Calculated properties

* C3NY8 in R-3m: linear response in LDA highest Stoner factor 1.08